Calculated properties

| crystal | system | method | remark | result |
|---|---|---|---|---|
| amorphous SiO2 with 4.1 OH per nm² | reaction Si(nBu)(OH)3 → C4H11O3Si* + H* (by O-H scission, opening one of the surface's Si-O bonds; Si(nBu)(OH)3 = butyltrihydroxysilane), 1.45 nm² cell, gas at 10 Pa | transition-state theory on optB88-vdW//r2SCAN+rVV10 | r2SCAN+rVV10 missed its lab check on sticking probabilities; one patch of a glass that a learned potential made; the slab has a lower form | k_B T² d ln k/dT for the reaction from the adsorbed state at 250 °C 0.97 eV; log10 of the rate constant from the adsorbed state in s⁻¹ at 250 °C 4.0; log10 of the back-reaction rate constant in s⁻¹ at 250 °C 2.1; log₁₀ of the forward reaction rate per surface site (s⁻¹) at 250 °C, back reaction ignored 2.4 |
| θ-TaN(0001), with a full layer of NH in the places of the next N | reaction N-H* + HfCl4 → N-HfCl3* + HCl, 0.89 nm² cell, gas at 10 Pa | transition-state theory on optB88-vdW//r2SCAN+rVV10 | r2SCAN+rVV10 missed its lab check on sticking probabilities; its electronic state is in doubt | k_B T² d ln k/dT for the reaction from the adsorbed state at 250 °C 0.34 eV; log10 of the rate constant from the adsorbed state in s⁻¹ at 250 °C 9.8; log10 of the back-reaction rate constant in s⁻¹ at 250 °C 6.5; lg of the reactive collision probability at the surface at 250 °C 0.0 |
| Si(100)-2×1:Cl, with a single Cl on every dimer atom | reaction Cl* + GeH4 → H* + GeH3Cl, 1.18 nm² cell, gas at 10 Pa | transition-state theory on rev-vdW-DF2//r2SCAN+rVV10 | this method missed its lab check on sticking probabilities | k_B T² d ln k/dT for the reaction from the adsorbed state at 250 °C 1.51 eV; log10 of the rate constant from the adsorbed state in s⁻¹ at 250 °C -3.6; log10 of the back-reaction rate constant in s⁻¹ at 250 °C 2.4; lg of the reactive collision probability at the surface at 250 °C -16.6 |
| H-terminated 4H-SiC(0001) (one H per surface Si atom) | reaction Si-H* + aniline → Si-NHPh* + H2, 0.98 nm² cell, gas at 10 Pa | transition-state theory on ωB97M-V//r2SCAN+rVV10 | r2SCAN+rVV10 missed its lab check on sticking probabilities; on the hexagonally stacked one of this polytype's two terraces | k_B T² d ln k/dT for the reaction from the adsorbed state at 250 °C 2.08 eV; log10 of the rate constant from the adsorbed state in s⁻¹ at 250 °C -8.7; log10 of the back-reaction rate constant in s⁻¹ at 250 °C -11.1; lg of the reactive collision probability at the surface at 250 °C -20.7 |
| amorphous HfO2 with 6.7 OH per nm² | reaction O-H* + MoCl5 → O-MoCl4* + HCl at a full inhibitor layer of ethanol (bound by EtOH + OH* → C2H5O* + H2O; 5.9 per nm²), 1.19 nm² cell, gas at 10 Pa | transition-state theory on r2SCAN+rVV10 | not checked against measurements; from a constrained structure, not a true saddle; one patch of a glass that a learned potential made; with estimated vibrations | k_B T² d ln k/dT for the reaction from the adsorbed state at 400 °C 0.80 eV; log10(A / s⁻¹) for the reaction from the adsorbed state at 400 °C 10.7; log10 of the rate constant from the adsorbed state in s⁻¹ at 400 °C 4.7; lg of the reactive collision probability at the surface at 400 °C -7.8 |
| bare Mo(110) surface | reaction SiMe3(NMe2) → C5H14NSi* + H* (by C-H scission; SiMe3(NMe2) = (dimethylamino)trimethylsilane), 1.12 nm² cell, gas at 10 Pa | transition-state theory on rev-vdW-DF2//r2SCAN+rVV10 | this method missed its lab check on sticking probabilities | k_B T² d ln k/dT for the reaction from the adsorbed state at 250 °C 0.29 eV; log10 of the rate constant from the adsorbed state in s⁻¹ at 250 °C 9.2; log10 of the back-reaction rate constant in s⁻¹ at 250 °C 0.8; lg of the reactive collision probability at the surface at 250 °C -0.1 |
| bare TiC(100) slab | reaction MoO2Cl2 → MoO2Cl* + Cl*, 1.21 nm² cell, gas at 10 Pa | transition-state theory on r2SCAN+rVV10 | this method missed its lab check on sticking probabilities; the saddle may be that of another motion | k_B T² d ln k/dT for the reaction from the adsorbed state at 250 °C 1.15 eV; log10(A / s⁻¹) for the reaction from the adsorbed state at 250 °C 13.8; log10 of the rate constant from the adsorbed state in s⁻¹ at 250 °C 2.7; log10 of the back-reaction rate constant in s⁻¹ at 250 °C 10.8; log₁₀ of the forward reaction rate per surface site (s⁻¹) at 250 °C, back reaction ignored 2.7 |
| bare Cu(111) | reaction Ru(tmm)(CO)3 → Ru(tmm)(CO)2* + CO* (Ru(tmm)(CO)3 = tricarbonyl(trimethylenemethane)ruthenium) at a full inhibitor layer of pivalic acid (bound by tBuCOOH → C5H9O2* + ½ H2; 3.4 per nm²), less one molecule per cell,, 1.48 nm² cell, gas at 10 Pa | transition-state theory on r2SCAN+rVV10 | not checked against measurements; an unconfirmed saddle; the inhibitors move aside, over an unknown barrier; with estimated vibrations | k_B T² d ln k/dT for the reaction from the adsorbed state at 250 °C 0.42 eV; log10(A / s⁻¹) for the reaction from the adsorbed state at 250 °C 13.1; log10 of the rate constant from the adsorbed state in s⁻¹ at 250 °C 9.0; log10 of the back-reaction rate constant in s⁻¹ at 250 °C 8.2; log₁₀ of the forward reaction rate per surface site (s⁻¹) at 250 °C, back reaction ignored 4.2 |
| bare W(110) surface | reaction HfCp(OMe)3 → C8H13HfO3* + H* (by C-H scission; HfCp(OMe)3 = (cyclopentadienyl)trimethoxohafnium) at a full inhibitor layer of bis(dimethylamino)dimethylsilane (bound by SiMe2(NMe2)2 → SiC4H12N* + C2H6N*; 1.3 per nm²), 1.48 nm² cell, gas at 10 Pa | transition-state theory on rev-vdW-DF2//r2SCAN+rVV10 | not checked against measurements; with estimated vibrations | k_B T² d ln k/dT for the reaction from the adsorbed state at 250 °C 1.14 eV; log10 of the rate constant from the adsorbed state in s⁻¹ at 250 °C -3.9; log10 of the back-reaction rate constant in s⁻¹ at 250 °C 6.4; lg of the reactive collision probability at the surface at 250 °C -18.3 |
| amorphous TiO2 with 4.1 OH per nm² | reaction O-H* + MoCl5 → O-MoCl4* + HCl at a full inhibitor layer of trimethoxy(propyl)silane (bound by Si(nPr)(OMe)3 + H* → SiC5H13O2* + CH4O; 2.0 per nm²), 1.46 nm² cell, gas at 10 Pa | transition-state theory on optB88-vdW//r2SCAN+rVV10 | not checked against measurements; from a constrained structure, not a true saddle; one patch of a glass that a learned potential made; with estimated vibrations | k_B T² d ln k/dT for the reaction from the adsorbed state at 400 °C 0.80 eV; log10 of the rate constant from the adsorbed state in s⁻¹ at 400 °C 5.2; lg of the reactive collision probability at the surface at 400 °C -5.2 |
| bare tetragonal W2N(001), of the β-Mo2N type | reaction RuO4 → RuO3* + O*, 1.46 nm² cell, gas at 10 Pa | transition-state theory on rev-vdW-DF2//r2SCAN+rVV10 | this method missed its lab check on sticking probabilities; a higher saddle may lie on the way; its electronic state is in doubt; other bonds change too; the saddle may be that of another motion; the slab has a lower form | k_B T² d ln k/dT for the reaction from the adsorbed state at 250 °C 1.03 eV; log10 of the rate constant from the adsorbed state in s⁻¹ at 250 °C 3.7; log₁₀ of the forward reaction rate per surface site (s⁻¹) at 250 °C, back reaction ignored 3.6 |
| a-Si3N4 slab terminated by NH2 (4.3 nm⁻²) and NH (4.3 nm⁻²) | reaction NMe3 → C3H9N* (in which the surface's N-Si bond parts; NMe3 = trimethylamine), 1.16 nm² cell, gas at 10 Pa | transition-state theory on optB88-vdW//r2SCAN+rVV10 | r2SCAN+rVV10 missed its lab check on sticking probabilities; its edge-sharing tetrahedra may be unusually reactive; one patch of a glass that a learned potential made; the slab has a lower form | k_B T² d ln k/dT for the reaction from the adsorbed state at 250 °C 1.28 eV; log10 of the rate constant from the adsorbed state in s⁻¹ at 250 °C -1.2; log₁₀ of the forward reaction rate per surface site (s⁻¹) at 250 °C, back reaction ignored -7.3 |
| bare Ru(0001) surface | reaction [C4H9S]* + AlCl3 → Cl* + [C4H9S]AlCl2* at a full inhibitor layer of butanethiol (bound by BuSH → C4H9S* + ½ H2; 5.7 per nm²), less one molecule per cell,, 1.57 nm² cell, gas at 10 Pa | transition-state theory on r2SCAN+rVV10 | not checked against measurements; a higher saddle may lie on the way; an unconfirmed saddle; with estimated vibrations | k_B T² d ln k/dT for the reaction from the adsorbed state at 250 °C 0.77 eV; log10(A / s⁻¹) for the reaction from the adsorbed state at 250 °C 13.1; log10 of the rate constant from the adsorbed state in s⁻¹ at 250 °C 5.7; log10 of the back-reaction rate constant in s⁻¹ at 250 °C 12.5; log₁₀ of the forward reaction rate per surface site (s⁻¹) at 250 °C, back reaction ignored 4.3 |
| O-covered TiN(111) (1 ML O in the sites the next N layer would occupy), 1/3 of the O carrying H | reaction O-H* + MoO2Br2 → O-MoO2Br* + HBr, 0.93 nm² cell, gas at 10 Pa | transition-state theory on rev-vdW-DF2//r2SCAN+rVV10 | this method missed its lab check on sticking probabilities; crowded by its periodic images; the adsorbed molecule is an ion; the path was followed in a higher electronic state | k_B T² d ln k/dT for the reaction from the adsorbed state at 250 °C 0.86 eV; log10 of the rate constant from the adsorbed state in s⁻¹ at 250 °C 4.3 |
| a-Ta2O5 slab with 4.7 surface OH per nm² | reaction O-H* + HfCl4 → O-HfCl3* + HCl at a full inhibitor layer of trimethoxy(propyl)silane (bound by Si(nPr)(OMe)3 + H* → SiC5H13O2* + CH4O; 1.6 per nm²), less one molecule per cell,, 1.27 nm² cell, gas at 10 Pa | transition-state theory on HSE06-D3(BJ)//r2SCAN+rVV10 | not checked against measurements; one patch of a glass that a learned potential made; the slab has a lower form; with estimated vibrations | k_B T² d ln k/dT for the reaction from the adsorbed state at 250 °C 0.67 eV; log10 of the rate constant from the adsorbed state in s⁻¹ at 250 °C 6.6; lg of the reactive collision probability at the surface at 250 °C 0.0 |
| bare Ge(100) in the p(2×2) buckled-dimer reconstruction | reaction SiHCl3 → SiHCl2* + Cl*, 1.28 nm² cell, gas at 10 Pa | transition-state theory on optB88-vdW//r2SCAN+rVV10 | r2SCAN+rVV10 missed its lab check on sticking probabilities; a lower path may exist | k_B T² d ln k/dT for the reaction from the adsorbed state at 250 °C 0.46 eV; log10 of the rate constant from the adsorbed state in s⁻¹ at 250 °C 7.7; log10 of the back-reaction rate constant in s⁻¹ at 250 °C -1.6; log₁₀ of the forward reaction rate per surface site (s⁻¹) at 250 °C, back reaction ignored 0.0 |
| model Ru native oxide: disordered RuO2 overlayer on Ru(0001), 3.8 OH per nm² | reaction O-H* + Hf(NMe2)4 → O-Hf(NMe2)3* + HNMe2 (Hf(NMe2)4 = tetrakis(dimethylamido)hafnium), 1.57 nm² cell, gas at 10 Pa | transition-state theory on optB88-vdW//r2SCAN+rVV10 | r2SCAN+rVV10 missed its lab check on sticking probabilities; a structure isn't fully relaxed; includes a change of the surface's moments; includes a rearrangement of the surface; its electronic state is in doubt; one patch of a glass that a learned potential made | k_B T² d ln k/dT for the reaction from the adsorbed state at 250 °C 0.16 eV; log10 of the rate constant from the adsorbed state in s⁻¹ at 250 °C 12.0 |
| model native oxide of Mo: a-MoO3, 4.1 OH nm⁻² | reaction O-H* + Hf(NMe2)4 → O-Hf(NMe2)3* + HNMe2 (Hf(NMe2)4 = tetrakis(dimethylamido)hafnium) at a full inhibitor layer of acetic acid (bound by AcOH + OH* → C2H3O2* + H2O; 4.1 per nm²), less one molecule per cell,, 1.46 nm² cell, gas at 10 Pa | transition-state theory on HSE06-D3(BJ)//r2SCAN+rVV10 | not checked against measurements; a structure isn't fully relaxed; from a constrained structure, not a true saddle; its electronic state is in doubt; one patch of a glass that a learned potential made; the reference layer relaxed to a lower form; the true top may be higher; with estimated vibrations | k_B T² d ln k/dT for the reaction from the adsorbed state at 250 °C 0.21 eV; log10 of the rate constant from the adsorbed state in s⁻¹ at 250 °C 11.1; log10 of the back-reaction rate constant in s⁻¹ at 250 °C 4.6; lg of the reactive collision probability at the surface at 250 °C 0.0 |
| a-Al2O3 slab with 7.2 surface OH per nm² | reaction Mo(CO)6 → Mo(CO)5* + CO at a full inhibitor layer of butylamine (bound by BuNH2 + OH* → C4H10N* + H2O; 3.6 per nm²), less one molecule per cell,, 1.11 nm² cell, gas at 10 Pa | transition-state theory on optB88-vdW//r2SCAN+rVV10 | not checked against measurements; an unconfirmed saddle; one patch of a glass that a learned potential made; the slab has a lower form; with estimated vibrations | k_B T² d ln k/dT for the reaction from the adsorbed state at 250 °C 1.09 eV; log10 of the rate constant from the adsorbed state in s⁻¹ at 250 °C 1.8; log10 of the back-reaction rate constant in s⁻¹ at 250 °C 12.5; lg of the reactive collision probability at the surface at 250 °C -7.9 |
| bare C54-TiSi2(001) | reaction HfI4 → HfI3* + I*, 1.57 nm² cell, gas at 10 Pa | transition-state theory on r2SCAN+rVV10 | this method missed its lab check on sticking probabilities; other bonds change too; the saddle may be that of another motion; the slab has a lower form | k_B T² d ln k/dT for the reaction from the adsorbed state at 250 °C 0.57 eV; log10(A / s⁻¹) for the reaction from the adsorbed state at 250 °C 12.9; log10 of the rate constant from the adsorbed state in s⁻¹ at 250 °C 7.4; log10 of the back-reaction rate constant in s⁻¹ at 250 °C 9.5; log₁₀ of the forward reaction rate per surface site (s⁻¹) at 250 °C, back reaction ignored 3.9 |
| bare Co(0001) surface | reaction Ru(tmm)(CO)3 → Ru(tmm)(CO)2* + CO* (Ru(tmm)(CO)3 = tricarbonyl(trimethylenemethane)ruthenium) at a full inhibitor layer of (dimethylamino)trimethylsilane (bound by SiMe3(NMe2) → SiC5H14N* + ½ H2; 2.0 per nm²), 1.47 nm² cell, gas at 10 Pa | transition-state theory on r2SCAN+rVV10 | not checked against measurements; from a constrained structure, not a true saddle; the inhibitors move aside, over an unknown barrier; the top may be a constrained point on the way into the layer; with estimated vibrations | k_B T² d ln k/dT for the reaction from the adsorbed state at 250 °C 0.32 eV; log10(A / s⁻¹) for the reaction from the adsorbed state at 250 °C 11.7; log10 of the rate constant from the adsorbed state in s⁻¹ at 250 °C 8.6; log10 of the back-reaction rate constant in s⁻¹ at 250 °C -2.6; lg of the reactive collision probability at the surface at 250 °C -3.4 |
| native copper oxide modeled as Cu2O(100) with 5.6 bridging OH nm⁻² | reaction pyridine → C5H4N* + H* (by C-H scission), 1.43 nm² cell, gas at 10 Pa | transition-state theory on optB88-vdW//r2SCAN+rVV10 | r2SCAN+rVV10 missed its lab check on sticking probabilities | k_B T² d ln k/dT for the reaction from the adsorbed state at 250 °C 1.55 eV; log10 of the rate constant from the adsorbed state in s⁻¹ at 250 °C -2.2; log10 of the back-reaction rate constant in s⁻¹ at 250 °C 1.8; log₁₀ of the forward reaction rate per surface site (s⁻¹) at 250 °C, back reaction ignored -7.6 |
| native oxide of Co metal (wurtzite CoO(0001) model, 5.7 bridging OH groups per nm²) | reaction MoF6 → MoF5* + F*, 1.40 nm² cell, gas at 10 Pa | transition-state theory on HSE06-D3(BJ)//r2SCAN+rVV10 | r2SCAN+rVV10 missed its lab check on sticking probabilities; a higher saddle may lie on the way; a lower path may exist; includes a rearrangement of the surface; other bonds change too; the saddle may be that of another motion | k_B T² d ln k/dT for the reaction from the adsorbed state at 250 °C 0.39 eV; log10 of the rate constant from the adsorbed state in s⁻¹ at 250 °C 9.3 |